Formula; Symmetry; System; Theory; Λ_median of heat-carrying phonons [nm]; Median heat-carrier speed [km s⁻¹]; Median τph (heat carriers) [ps]
Nb2Ir2GaSb; I-42d; at 300 K; DFT-r2SCAN; 91; 2.5; 28